{"formula": "Ti2S", "sg": "P-3m1", "xc": "PET-OMAD-S (machine-learned potential)", "bulk modulus B [GPa]": 123}
{"formula": "SnCuRhMg", "sg": "#216", "xc": "HSE03", "bulk modulus B [GPa]": 123}
{"formula": "LaLuO3", "sg": "P-6m2", "xc": "PET-MAD-S 1.6 (machine-learned potential)", "modulus of rigidity (Hill average) [GPa]": 38.50, "Hill-averaged Young's modulus [GPa]": 102.4, "elastic stiffness c11 [GPa]": 136.4, "elastic stiffness c12 [GPa]": 87.28, "elastic stiffness c13 [GPa]": 43.94, "elastic stiffness c33 [GPa]": 306.8}
{"formula": "Cu2LiSbS4", "sg": "#121", "xc": "SevenNet-l3i5 (machine-learned potential)", "modulus of rigidity (Hill average) [GPa]": 16.56, "Hill-averaged Young's modulus [GPa]": 44.80, "elastic stiffness c11 [GPa]": 61.66, "elastic stiffness c12 [GPa]": 43.07, "elastic stiffness c13 [GPa]": 44.61, "elastic stiffness c33 [GPa]": 69.52}